First-principles data

Calculations on Cu14La2Pd3 (space group R-3m, no. 166) with r2SCAN yield a volume of 14.8 Å³/atom.